## the gas-phase dissociative electron attachment e⁻ + SbO2F → SbOF + O⁻
PBE0-D3(BJ)//ωB97X-D3(BJ) results
remark: not checked against measurements
thermochemical threshold Eth(0 K): 0.62 eV

## the gas-phase dissociative electron attachment e⁻ + RhClBr → RhCl + Br⁻
r²SCAN-D4//ωB97X-D3(BJ) results
remark: not checked against measurements
thermochemical threshold Eth(0 K): -0.34 eV

## gas-phase dissociative electron attachment e⁻ + Zr(vinyl)4 → Zr(vinyl)3⁻ (rearranged) + C2H3
PBE0-D3(BJ)//ωB97X-D3(BJ) results
remark: not checked against measurements; a ground state's spin is unsure
thermochemical threshold Eth(0 K): 2.71 eV

## gas-phase dissociative electron attachment e⁻ + BMe2F → BMe2⁻ + F
B2GP-PLYP-D3(BJ)//ωB97X-D3(BJ) results
remark: not checked against measurements
thermochemical threshold Eth(0 K): 7.29 eV

## dissociative electron ionisation of an isolated MnF4 molecule giving neutral MnF3, F⁺ and 2 outgoing electrons
PBE0-D3(BJ)//ωB97X-D3(BJ) results
remark: not checked against measurements
thermochemical threshold Eth(0 K): 19.72 eV

## dissociative attachment of a free electron to HfOI2 (gas phase, products HfOI⁻ and I)
r²SCAN-D4//ωB97X-D3(BJ) results
remark: not checked against measurements
thermochemical threshold Eth(0 K): 1.89 eV

## the gas-phase dissociative electron attachment e⁻ + Si(NHtBu)2 → Si(NHtBu) + NHtBu⁻
PBE0-D3(BJ)//ωB97X-D3(BJ) results
remark: not checked against measurements
thermochemical threshold Eth(0 K): 3.20 eV

## the gas-phase dissociative ionization e⁻ + Ru(C2H4)(CO)2 → Ru(CO)2 + C2H4⁺ + 2 e⁻
CCSD(T)//ωB97X-D3(BJ) results
remark: not checked against measurements
thermochemical threshold Eth(0 K): 12.00 eV

## gas-phase dissociative ionization e⁻ + MoMeCl4 → MoMeCl3 + Cl⁺ + 2 e⁻
ωB97M-V//ωB97X-D3(BJ) results
remark: not checked against measurements
thermochemical threshold Eth(0 K): 14.98 eV

## the gas-phase dissociative electron attachment e⁻ + CoH2F → CoH2⁻ + F
PBE0-D3(BJ)//ωB97X-D3(BJ) results
remark: not checked against measurements; a ground state's spin is unsure; a species has a lower, rearranged form
thermochemical threshold Eth(0 K): 1.63 eV

## electron-impact fragmentation of RhF(CO)3 gas into the anion RhF(CO)2⁻ and the cation CO⁺
CCSD(T)//ωB97X-D3(BJ) results
remark: not checked against measurements
thermochemical threshold Eth(0 K): 13.20 eV

## gas-phase dissociative ionization e⁻ + Hf(NMe2)(OEt) → Hf(OEt)⁺ + NMe2 + 2 e⁻
PBE0-D3(BJ)//ωB97X-D3(BJ) results
remark: not checked against measurements
thermochemical threshold Eth(0 K): 9.80 eV

## gas-phase dissociative electron attachment e⁻ + IrCp(C4H6) → Ir(C4H6) + Cp⁻, ligand: butadiene
B2GP-PLYP-D3(BJ)//ωB97X-D3(BJ) results
remark: not checked against measurements
thermochemical threshold Eth(0 K): 3.90 eV

## electron-impact ion-pair formation from gas-phase PtF5 giving PtF4⁺ and F⁻
PBE0-D3(BJ)//ωB97X-D3(BJ) results
remark: not checked against measurements
thermochemical threshold Eth(0 K): 10.52 eV

## electron-impact ion-pair formation from gas-phase RuOCl3 giving RuCl3⁺ and O⁻
B2GP-PLYP-D3(BJ)//ωB97X-D3(BJ) results
remark: not checked against measurements
thermochemical threshold Eth(0 K): 12.51 eV

## gas-phase dissociative ionization e⁻ + InCl(NMe2)2 → In(NMe2)2 + Cl⁺ + 2 e⁻
B2GP-PLYP-D3(BJ)//ωB97X-D3(BJ) results
remark: not checked against measurements
thermochemical threshold Eth(0 K): 16.87 eV

## the gas-phase dissociative electron attachment e⁻ + GaMe(NHtBu) → Ga(NHtBu) + CH3⁻
ωB97M-V//ωB97X-D3(BJ) results
remark: not checked against measurements
thermochemical threshold Eth(0 K): 1.02 eV

## gas-phase DEA channel Rh(CO)3 + e⁻ → Rh(CO)2⁻ + CO
ωB97M-V//ωB97X-D3(BJ) results
remark: not checked against measurements
thermochemical threshold Eth(0 K): -0.56 eV

## the gas-phase ion-pair formation e⁻ + YH2 → YH⁺ + H⁻ + e⁻
CCSD(T)//ωB97X-D3(BJ) results
remark: not checked against measurements
thermochemical threshold Eth(0 K): 8.15 eV

## gas-phase dissociative electron attachment e⁻ + SnMe3(OH) → SnMe3⁻ + OH
B2GP-PLYP-D3(BJ)//ωB97X-D3(BJ) results
remark: not checked against measurements
thermochemical threshold Eth(0 K): 2.51 eV

## the gas-phase dissociative ionization e⁻ + AlH2(OEt) → AlH(OEt) + H⁺ + 2 e⁻
B2GP-PLYP-D3(BJ)//ωB97X-D3(BJ) results
remark: not checked against measurements
thermochemical threshold Eth(0 K): 17.09 eV

## dissociative electron ionisation of an isolated InBr2I molecule giving neutral InBr2, I⁺ and 2 outgoing electrons
CCSD(T)//ωB97X-D3(BJ) results
remark: not checked against measurements
thermochemical threshold Eth(0 K): 12.82 eV

## the gas-phase dissociative electron attachment e⁻ + TaCl3(OEt) → TaCl2(OEt) + Cl⁻
r²SCAN-D4//ωB97X-D3(BJ) results
remark: not checked against measurements
thermochemical threshold Eth(0 K): 0.85 eV

## gas-phase dissociative ionization e⁻ + GaCl2(SMe) → GaCl(SMe)⁺ + Cl + 2 e⁻
ωB97M-V//ωB97X-D3(BJ) results
remark: not checked against measurements
thermochemical threshold Eth(0 K): 11.59 eV

## dissociative electron ionisation of an isolated Ir(NH2)2 molecule into Ir(NH2)⁺, neutral NH2 and 2 outgoing electrons
r²SCAN-D4//ωB97X-D3(BJ) results
remark: not checked against measurements
thermochemical threshold Eth(0 K): 11.74 eV

## gas-phase dissociative ionization e⁻ + SiMe(NH2)3 → SiMe(NH2)2 + NH2⁺ + 2 e⁻
ωB97M-V//ωB97X-D3(BJ) results
remark: not checked against measurements
thermochemical threshold Eth(0 K): 15.95 eV

## gas-phase dissociative electron attachment e⁻ + AlMe3(SMe2) → AlMe3⁻ + Me2S
CCSD(T)//ωB97X-D3(BJ) results
remark: not checked against measurements
thermochemical threshold Eth(0 K): 0.76 eV

## gas-phase dissociative electron attachment e⁻ + Ir(EtCp)(C2H4) → Ir(EtCp)⁻ + C2H4
B2GP-PLYP-D3(BJ)//ωB97X-D3(BJ) results
remark: not checked against measurements
thermochemical threshold Eth(0 K): 2.13 eV

## gas-phase dissociative electron attachment e⁻ + C6F12O → (CF3)2CFCO⁻ (as loosely held pieces) + C2F5, parent molecule: perfluoro(2-methyl-3-pentanone)
PBE0-D3(BJ)//ωB97X-D3(BJ) results
remark: not checked against measurements
thermochemical threshold Eth(0 K): 0.83 eV

## dissociative ionization of gas-phase SiFCl3 by electron impact to give SiFCl2⁺ + Cl + 2e⁻
PBE0-D3(BJ)//ωB97X-D3(BJ) results
remark: not checked against measurements
thermochemical threshold Eth(0 K): 12.94 eV

## gas-phase ion-pair formation e⁻ + InMe2(OH2) → InMe2⁻ + H2O⁺ + e⁻
B2GP-PLYP-D3(BJ)//ωB97X-D3(BJ) results
remark: not checked against measurements
thermochemical threshold Eth(0 K): 11.52 eV

## electron-impact ion-pair formation from gas-phase ZrFCl giving ZrF⁺ and Cl⁻
B2GP-PLYP-D3(BJ)//ωB97X-D3(BJ) results
remark: not checked against measurements
thermochemical threshold Eth(0 K): 8.40 eV